Within DFT (r2SCAN), YHf2B6 (space group P6/mmm, #191) is found to have a formation energy per atom of -0.90 eV atom⁻¹.

NiW4S8 (space group R3m, #160) was studied in hybrid DFT (HSE06), where its calculated minimum direct band gap equals 1.91 eV and its calculated band gap in the presence of spin-orbit coupling equals 0.71 eV.

RhSn11Ge3SbO32 (space group C2/m, #12) was studied in DFT (r2SCAN), where its crystal density equals 6.83 g/cm3, its formation energy with respect to competing phases equals 37 meV per atom and its cohesive energy (E_coh) equals 4.80 eV atom⁻¹.

aluminium monotelluride(100) surface (space group C2/m, #12) was studied in r²SCAN+rVV10, where its surface energy equals 0.11 J/m2.